CuPdCo₂O₄ [P2/m, monoclinic] by r2SCAN meta-GGA => mean bond length between the Pd site and its 2 nearest neighbours 1.973 Å